compound & system & method & remark & isotropic ³¹P hyperfine coupling a [MHz] & axial ³¹P hyperfine coupling b (A∥ = a + 2b) [MHz] \\
\hline
zinc-blende GaP & Ta-on-Ga substitution, charge 0, spin 1, about Td symmetry, nucleus: P with 3 Ga at 2.37 Å and 1 Ta at 2.42 Å, 2.42 Å from the atom with the most spin, mean of 4 alike & r2SCAN on HSE06 geometries & the isotropic part lacks core polarization & -47.1 & -1.29 \\